DFT results

[DD-RSH-CAM with spin-orbit coupling] orthorhombic Ga₃S₄ (space group Pnnm, No. 58): computed band gap = 3.1 eV
[r²SCAN] RbAc2CuSeS3 (space group Cmcm): volume = 30 Å³ per atom
[r²SCAN] orthorhombic VTlO₂F₂ (space group Amm2, No. 38): electronic permittivity = 3.91, lowest optical vibration at Γ = 34 cm⁻¹, highest vibration at Γ, with the longitudinal shift = 957 cm⁻¹
[G0W0 from r2SCAN] Li2HfS3 (space group R-3), gap: G0W0: computed least direct gap by G0W0, before the exciton = 3.44 eV
[r²SCAN] rhombohedral CuKH₂ (space group R3̄m, No. 166): density = 2.13 g/cm³, energy above competing phases = 173 meV/atom, cohesive energy = 2.38 eV/atom
[r²SCAN] trigonal RuAs₂O₆ (space group P3̄1m, No. 162) (remark: without LO-TO splitting): top optical phonon = 748 cm⁻¹
[r2SCAN+rVV10] Cs2Te3 (space group Immm): computed Kane energy of the transition across the least direct gap = 0.00 eV
[r²SCAN] orthorhombic TlSr₄Ge₃ (space group Imm2, No. 44): net moment = 0.0 μB per atom
[r²SCAN] half-Heusler CoHfSb: energy of formation = -0.7 eV per atom
[PBEsol] orthorhombic La₃Si₃F₂ (space group Cmcm, No. 63): volume = 20 Å³ per atom
[PBEsol] tetragonal Al₃Pd₂Ge₄ (space group I4/mmm, No. 139): volume = 16 Å³ per atom
[PBEsol] monoclinic BaB₂C₅ (space group C2, No. 5): volume = 13 Å³ per atom